At the r²SCAN level, FePt$_2$Ni$_2$ [R3m] shows an enthalpy of formation of -0.09 eV per atom. According to r2SCAN+D3(BJ), ordered Zr$_{0.5}$Ti$_{0.5}$Ag$_4$ [C2/m] has an enthalpy of formation of 0.02 eV per atom. At the HSE level, BaAu$_2$Sn [P6$_3$/mmc] shows an enthalpy of formation of -0.57 eV per atom. At the r2SCAN+rVV10 level, Nb$_8$Ge [Fmmm] shows an enthalpy of formation of -0.09 eV per atom.